## HfGa2F6 in P42/mnm
DFT-HSE06 results
calculated E_g^dir: 5.13 eV
calculated SOC-corrected band gap: 4.75 eV
calculated spin-orbit-corrected direct band-gap energy: 5.12 eV